Simulation summary

| compound | method | remark | segregation energy from the Ru lattice interior, most stable bulk site as reference (negative = stable segregation) [eV] |
|---|---|---|---|
| zirconium diffusion along the (11-21)[1-100] symmetric tilt grain boundary in hexagonal close-packed ruthenium | RPBE | the same calculation in r2SCAN missed its lab check | -0.50 |